Calculations on Mo8Ga40C (R-3) with r2SCAN meta-GGA yield an average volume per atom of 17.1 Å³ per atom.
Calculations on Al1 Nb1 Pt6 (P4/mmm) with r2SCAN meta-GGA yield an Im ε_inter at ħω = 0.5 eV of 28, an Im ε_inter at ħω = 0.75 eV of 40, an Im ε_inter at ħω = 1 eV of 34, an Im ε_inter at ħω = 1.25 eV of 33, an Im ε_inter at ħω = 1.5 eV of 39 and an Im ε_inter at ħω = 2 eV of 33.
With r2SCAN meta-GGA, we obtain for the 119Sn Mössbauer spectrum of Sc4GaSnN2 (P-6m2) an isomer shift (IS) at the Sn site relative to CaSnO3 or SnO2 of 2.13 mm/s, a Sn quadrupole splitting of 2.72 mm/s, a main component Vzz of the EFG tensor at Sn of -32.8 ×10²¹ V/m² and a ηQ(Sn) of 0.00.
With r2SCAN meta-GGA, we obtain for C1 Ca1 In1 La2 (P4/mmm) an Im ε_inter at ħω = 0.5 eV of 37, an Im ε_inter at ħω = 0.75 eV of 17, an Im ε_inter at ħω = 1 eV of 13, an Im ε_inter at ħω = 1.25 eV of 13, an Im ε_inter at ħω = 1.5 eV of 12 and an Im ε_inter at ħω = 2 eV of 14.
Calculations on 99Ru Mössbauer spectroscopy of Co1 In1 Ru2 Sc4 (R-3m) with r2SCAN meta-GGA yield a δIS (Ru, rel. to Ru metal) of 0.00 mm/s, an e²qQ for Ru of -0.07 mm/s, a main component Vzz of the EFG tensor at Ru of -0.96 ×10²¹ V/m² and a ηQ(Ru) of 0.57.
With r2SCAN meta-GGA, we obtain for YFeSn3 (Amm2) an Y-4d N(EF) per eV per Y atom of 0.37, a Fe-3d N(EF) per eV per Fe atom of 0.62, a Sn-5s N(EF) per eV per Sn atom of 0.040 and a Sn-5p N(EF) per eV per Sn atom of 0.30.
With r2SCAN+rVV10, we obtain for Hf2PS2 (R-3m) a Hf-5d N(EF) per eV per Hf atom of 0.46, a P-3p N(EF) per eV per P atom of 0.073 and a S-3p N(EF) per eV per S atom of 0.13.
Calculations on Cr1 Mn2 Te6 Tl3 (C2/m) with r2SCAN+rVV10 yield an enthalpy of formation of -0.43 eV atom⁻¹.
Calculations on Co1 Sn3 Sr1 (I4mm) with r2SCAN meta-GGA yield a ⟨q_Bader⟩(Sr) of 1.36 e, a ⟨q_Bader⟩(Co) of -0.57 e and a ⟨q_Bader⟩(Sn) of -0.26 e.
Calculations on C4H10Cl2S2Zn (P2_1/c) with r2SCAN+rVV10 yield a Cl 3p PDOS per atom integrated over occupied states of 5.7 and a centroid of the occupied Cl 3p PDOS (E_VBM = 0) of -1.31 eV.
Calculations on NaSrB12 (Fm-3m) with r2SCAN meta-GGA yield a calculated Eg of 0.00 eV.
Calculations on Ac1 La2 Na3 Se6 (C2/m) with r2SCAN+rVV10 yield an electron mass 9° off the [10−1] direction of 0.62 m_e and a conduction-band effective mass normal to that direction of 0.57 m_e.
With r2SCAN meta-GGA, we obtain for In1 La1 Pt2 Si1 (P4/nmm) a La-5d N(EF) per eV per La atom of 0.83, a La-4f N(EF) per eV per La atom of 0.088, a Pt-5d N(EF) per eV per Pt atom of 0.34, an In-5s N(EF) per eV per In atom of 0.037, an In-5p N(EF) per eV per In atom of 0.63 and a Si-3p N(EF) per eV per Si atom of 0.46.
Calculations on Ca2MgNi4Sb3 (P-4m2) with r2SCAN meta-GGA yield a calculated Eg of 0.00 eV.
With r2SCAN meta-GGA, we obtain for Fe1 Pt3 V2 (Cmmm) an elastic shear modulus of 116 GPa, an E of 294 GPa, a Poisson's coefficient ν of 0.27, a density of 14.5 g/cm3, a modulus of hydrostatic compression of 213 GPa and a universal anisotropy factor AU of 0.96.
With r2SCAN+rVV10, we obtain for C4H4CoN2O10V4 (P2_1/m) an enthalpy of formation of -1.45 eV atom⁻¹.